Simulation summary

According to MACE-MPA-0 (machine-learned potential), YSc2Al6 (space group P6/mmm, #191) has an incompressibility of 76 GPa.